Calculated properties

[r2SCAN meta-GGA] intermetallic YAu4Sn in P6/mmm: theoretical E_gap = 0.0 eV